DFT results

Task: estimate the r2SCAN+rVV10 result for PdS(110) on a CuRhO2(10-14) substrate.
Answer: work of separation 0.55 J m⁻² and interfacial dipole energy -0.11 eV

Q: What does r2SCAN+rVV10 give for I4/mcm CuAl2(101) on P3121 GeO2(10-11) (remark: this method failed a lab check: work of separation)?
A: The work of separation is 1.78 J m⁻².

Task: estimate the r2SCAN+rVV10 result for Cu3NbS4(110) on a La2Hf2O7(110) substrate.
Answer: work of separation 0.51 J m⁻² and interfacial dipole energy 3.10 eV

Q: What does r2SCAN+rVV10 give for an Os(0001)/TiO2(100) (rutile type) stack (remark: this method failed a lab check: a work of adhesion's change between two substrates)?
A: The work of separation is 1.30 J m⁻², the W_ad (capped at 2γ_metal) is 1.30 J m⁻² and the contact angle (CA) is 130 °.

Task: estimate the r2SCAN+rVV10 result for Fd-3m LiZn(100) on I41md NbAs(001) (remark: the work of separation and contact potential missed their lab checks).
Answer: work of separation 1.33 J m⁻² and contact potential difference V_CPD -1.10 eV

Q: What does r2SCAN+rVV10 give for NiSb(0001) on a ZrMo2O8(20-1) substrate (remark: this method failed a lab check: work of separation)?
A: The work of separation is 0.78 J m⁻².

Task: estimate the r2SCAN+rVV10 result for C2/m CoGe(100) on P63/mmc La(0001).
Answer: work of separation 3.06 J m⁻², d_min (film–substrate) 2.66 Å and contact potential difference V_CPD 1.41 eV

Q: What does r2SCAN+rVV10 give for C2/m Ni3Sn4(100) on I-42m Cu2ZnGeS4(001) (remark: this method failed a lab check: work of separation)?
A: The work of separation is 1.08 J m⁻².

Q: What does r2SCAN+rVV10 give for I4/mmm In(001) on R3m Ga3PO7(11-20) (remark: this method failed a lab check: work of separation)?
A: The work of separation is 1.21 J m⁻².

Task: estimate the r2SCAN+rVV10 result for Ia-3d Y3Al5O12(110) on R-3m NaHF2(01-12).
Answer: work of separation 1.11 J m⁻² and interfacial dipole energy 1.58 eV

Q: What does r2SCAN+rVV10 give for Pm-3m ScAl3(110) on I-43d Sc4C3(110) (remark: this method failed a lab check: work of separation)?
A: The work of separation is 2.51 J m⁻².

Task: estimate the r2SCAN+rVV10 result for Pm-3m Ni3Si(110) on I-42m V3S(101).
Answer: work of separation 4.35 J m⁻², d_min (film–substrate) 2.09 Å and contact potential difference V_CPD 0.66 eV

Task: estimate the r2SCAN+rVV10 result for Ge(100) on a Si(100) substrate, fit 2.
Answer: work of separation 2.92 J m⁻² and dipole at the interface -0.13 eV

Q: What does r2SCAN+rVV10 give for trigonal GeO2(10-11) on a Li2Se(110) substrate?
A: The work of separation is 0.95 J m⁻² and the interfacial dipole energy is 0.68 eV.

Q: What does r2SCAN+rVV10 give for hexagonal GaN(0001)A on a BP(111)B substrate?
A: The work of separation is 4.55 J m⁻², the d_min (film–substrate) is 1.69 Å and the interfacial dipole energy is -1.67 eV.

Task: estimate the r2SCAN+rVV10 result for MgGeAs2(001) on a MgSiAs2(001) substrate, fit 2.
Answer: work of separation 1.98 J m⁻² and dipole at the interface -0.08 eV